Task: estimate the HSE06 result for SrLi2Cu (space group Cmcm).
Answer: calculated band gap 0.0 eV

Task: estimate the N12-SX result for Pb<sub>2</sub>S<sub>2</sub>SeZn (space group Cmc2<sub>1</sub>) (-1.5% biaxial strain in the (001) plane, other dimensions held).
Answer: calculated band gap 1.6 eV

Q: What does r²SCAN give for the magnesium scandium oxide Mg<sub>3</sub>Sc<sub>2</sub>O<sub>6</sub> (space group R3m) (on the lattice of Mg3Ga2O6)?
A: The calculated band gap is 3.0 eV.

Q: What does HSE06+D3 give for C<sub>2</sub>H<sub>6</sub>Cl<sub>5</sub>SeTa (space group Cmc2<sub>1</sub>)?
A: The calculated band gap is 3.3 eV.

Task: estimate the HSE06 result for Fe2PtAl3 (space group P4/mmm) (+1% uniaxial strain along [100]).
Answer: calculated band gap 0.0 eV

Task: estimate the TASK result for C<sub>4</sub>H<sub>8</sub>N<sub>10</sub>O<sub>8</sub> (space group P-1) (at 1.5 GPa).
Answer: calculated band gap 3.1 eV

Q: What does HSE06 give for the potassium manganese fluoride KMnF<sub>3</sub> (space group I4/mcm) (+3% uniaxial strain along [001]) (remark: not the ground state)?
A: The calculated band gap is 3.8 eV.

Task: estimate the r²SCAN result for intermetallic NiSnPd<sub>3</sub>Al (space group P-6m2).
Answer: calculated band gap 0.0 eV